{"formula": "V single atom on freestanding 1H-MoS2 (monolayer) with a 21.8° tilt grain boundary of 5-7 dislocation cores and S-S bonds", "xc": "RPBE on r²SCAN+rVV10 geometries", "remark": "not checked against measurements; leaving the opening costs more", "through-plane migration barrier across the sheet from the deepest site [eV]": 2.05}
{"formula": "Nb on free-standing 1L h-BN with a V_B whose 3 under-coordinated rim atoms are replaced by O", "xc": "HSE06+rVV10 on r²SCAN+rVV10 geometries", "remark": "not checked against measurements; assumes that the spin changes freely", "through-plane migration barrier across the sheet from the deepest site [eV]": 1.73}
{"formula": "one Ir atom on free-standing pristine monolayer 1H-TaS2", "xc": "r²SCAN+rVV10 on rev-vdW-DF2 geometries", "remark": "not checked against measurements; noisy, as this method makes the sheet falsely magnetic", "through-plane migration barrier across the sheet from the deepest site [eV]": 3.26}
{"formula": "lone indium adatom on suspended monolayer 1H-TaS2 with a tantalum monovacancy", "xc": "r²SCAN+rVV10 on rev-vdW-DF2 geometries", "remark": "not checked against measurements; the highest hop lies on one face, not in the crossing; noisy, as this method makes the sheet falsely magnetic", "through-plane migration barrier across the sheet from the deepest site [eV]": 2.31}
{"formula": "lone vanadium adatom on suspended monolayer 1H-WS2 with a tungsten monovacancy", "xc": "HSE06+rVV10 on r²SCAN+rVV10 geometries", "remark": "not checked against measurements; leaving the opening costs more", "through-plane migration barrier across the sheet from the deepest site [eV]": 5.99}
{"formula": "single Mg adatom on a free-standing pristine 1T-PtSe2 monolayer", "xc": "HSE06+rVV10 on r²SCAN+rVV10 geometries", "remark": "not checked against measurements; may not be converged", "through-plane migration barrier across the sheet from the deepest site [eV]": 1.77}
{"formula": "Rh single atom + V_S(top) in free-standing 1H-NbS2 monolayer", "xc": "r²SCAN+rVV10 on rev-vdW-DF2 geometries", "remark": "not checked against measurements; noisy, as this method makes the sheet falsely magnetic", "through-plane migration barrier across the sheet from the deepest site [eV]": 1.82}
{"formula": "single Sn adatom on a free-standing pristine 1T-PtSe2 monolayer", "xc": "rev-vdW-DF2 on r²SCAN+rVV10 geometries", "remark": "not checked against measurements", "through-plane migration barrier across the sheet from the deepest site [eV]": 1.99}